{"formula": "TiAlC", "sg": "#129", "xc": "HSE06 hybrid DFT", "theoretical Eg [eV]": 0.00}
{"formula": "BaSeSO6", "sg": "#146", "xc": "optB86b-vdW", "theoretical Eg [eV]": 3.08}
{"formula": "BaAl2Te4", "sg": "I422", "xc": "HSE06 hybrid DFT", "theoretical Eg [eV]": 2.31}
{"formula": "HfZr3Ta4N4", "sg": "I4mm", "xc": "HSE06 hybrid DFT", "theoretical Eg [eV]": 0.00}
{"formula": "MoTiSe2Te2", "sg": "#10", "case": "lattice fixed to that of HfTiSe2Te2", "xc": "rVV10+SOC", "theoretical Eg [eV]": 0.00}
{"formula": "YScIn2N4", "sg": "#99", "case": "uniaxial strain ε = -1% along [001]", "xc": "HSE06 hybrid DFT", "theoretical Eg [eV]": 1.58}
{"formula": "Ta3Al2Si4", "sg": "#5", "xc": "HSE06 hybrid DFT", "theoretical Eg [eV]": 0.00}
{"formula": "D0a TiCu3", "case": "-3% uniaxial deformation along [010], cell otherwise fixed", "xc": "r²SCAN+D3(BJ)-ATM", "theoretical Eg [eV]": 0.00}
{"formula": "InGa3PSb3", "sg": "P3m1", "case": "-1% uniaxial strain along [0001]", "xc": "HSE12+SOC", "theoretical Eg [eV]": 0.27}
{"formula": "La3AlO", "sg": "#221", "case": "sheared by +1.12% between the [110] and [001] axes", "xc": "HISS", "theoretical Eg [eV]": 0.00}
{"formula": "TlInCd2F4Cl2", "sg": "#107", "case": "at 1 GPa", "xc": "GW (G0W0 from HSE06)", "theoretical Eg [eV]": 3.96}
{"formula": "Y2LuAlO", "sg": "#123", "case": "at 15 GPa", "xc": "optB86b-vdW", "theoretical Eg [eV]": 0.00}
{"formula": "Mn2Ni3Cu", "sg": "#123", "case": "lattice fixed to that of Mn2Pd3Cu", "xc": "r2SCAN meta-GGA", "remark": "doubtful: it relaxed to a cell whose proportions differ from the given one's by over 8%", "theoretical Eg [eV]": 0.00}
{"formula": "RbAuSeS", "sg": "#26", "xc": "HSE06 hybrid DFT", "theoretical Eg [eV]": 1.95}
{"formula": "LiGaSeS", "sg": "I212121", "case": "+0.75% biaxial strain in the (001) plane", "xc": "GW (G0W0 from HSE06)", "theoretical Eg [eV]": 4.45}
{"formula": "YCu2Zn3", "sg": "#191", "xc": "HSE06 hybrid DFT", "theoretical Eg [eV]": 0.00}
{"formula": "Ni2AuPb", "sg": "#123", "xc": "rSCAN", "theoretical Eg [eV]": 0.00}
{"formula": "Au2Al2SeS3", "sg": "#1", "xc": "DD-RSH-CAM", "theoretical Eg [eV]": 1.92}
{"formula": "BaPdNiSi", "sg": "#160", "case": "lattice fixed to that of BaPdNiGa", "xc": "DFT (PBEsol)", "theoretical Eg [eV]": 0.00}
{"formula": "tetragonal platinum(II) sulfide", "xc": "HSE03", "theoretical Eg [eV]": 1.43, "experimental value": "optical gap = 0.8 eV (tetragonal, B17, polycrystal)"}
{"formula": "YPd3P", "sg": "#107", "xc": "HSE06 hybrid DFT", "theoretical Eg [eV]": 0.00}
{"formula": "YAgSSe", "sg": "Cmm2", "case": "+1.5% uniaxial strain along [010]", "xc": "r²SCANh", "theoretical Eg [eV]": 1.88}
{"formula": "Al6P2AsSb3", "sg": "#156", "xc": "evGW0@r²SCAN", "theoretical Eg [eV]": 1.17}
{"formula": "zinc sulfide (ZnS)", "sg": "#156", "case": "(10-10) plane strained biaxially by +1%", "xc": "r²SCAN+D3(BJ)-ATM", "theoretical Eg [eV]": 2.65, "experimental value": "unstrained ZnS (β (cubic)): band gap = 3.6 eV (direct)"}